Compound & Space group & Functional & Result \\
\hline
ordered Ba₀.₅Sr₀.₅TiO₃ & #160 & G₀W₀@r²SCAN (with r²SCAN's spin-orbit coupling added) & calculated minimum direct band gap (G0W0+SOC) 4.01 eV; lowest direct bandgap relative to the fundamental bandgap (one-shot GW with spin-orbit interaction) 0.00 eV \\
Na₂CaC₂O₆ & #148 & r2SCAN meta-GGA & ε_inf 2.42; minimum optical vibrational frequency 95 cm-1; maximum zone-center phonon frequency with LO-TO splitting 1562 cm-1; Pekar factor 1/ε∞ − 1/ε_0 0.268 \\